Calculated properties

With RPBE ΔSCF on r2SCAN+rVV10 geometries, we obtain for a surface Co atom (bonded to 9 Co, and to Mo of the adsorbate; 0.1 Å below the adsorbate-free surface's top heavy atom) beside reacted MoOCl4 (split into Cl2MoO (on Co) and 2 × Cl (on Co)) on clean (0001) surface of cobalt (surface coverage 1.19 nm⁻²) (remark: its lab check passed, but had no case like this; its calibration, in a metal, may not carry over; other products may be lower; about the mean of a spin-split line) a core-level Co 2p3/2 binding energy (from the Fermi level, calibrated to one measured line) of 778.62 eV.

With r2SCAN ΔSCF on r2SCAN+rVV10 geometries, we obtain for a surface Co atom (bonded to 7 Si, and to S of the adsorbate; 0.7 Å below the adsorbate-free surface's top heavy atom) beside reacted COS (split into CO (on Co) and S (on Co and Si)) on pristine CoSi2(111) terminated by a complete Si–Co–Si triple layer (surface coverage 0.91 nm⁻²) (remark: its lab check passed, but had no case like this; its calibration, in a metal, may not carry over; other products may be lower) a core-level Co 2p3/2 binding energy (from the Fermi level, calibrated to one measured line) of 778.30 eV.

With PBEsol ΔSCF on r2SCAN+rVV10 geometries, we obtain for a Co atom (bonded to 7 C, and to 2 Ir of the surface) of intact adsorbed CoCp(CO)2 on Ir(111)-(2×2)-O (θ = 1/4, fcc sites) (surface coverage 0.98 nm⁻²) (remark: its lab check passed, but had no case like this; partly dissociated, with a bond stretched by over 18%; its calibration, in a metal, may not carry over; at best metastable, as a reacted form is lower; a bond of the surface opens; less sure for a transition metal in a compound) a core-level Co 2p3/2 binding energy (from the Fermi level, calibrated to one measured line) of 778.77 eV.

With RPBE ΔSCF on r2SCAN+rVV10 geometries, we obtain for a Co atom (bonded to 7 C, and to 2 Ru of the surface) of intact adsorbed CoCp(CO)2 on bare Ru(0001) (coverage 0.99 per nm²) (remark: its lab check passed, but had no case like this; its calibration, in a metal, may not carry over; at best metastable, as a reacted form is lower; less sure for a transition metal in a compound) a core-level Co 2p3/2 binding energy (from the Fermi level, calibrated to one measured line) of 779.09 eV.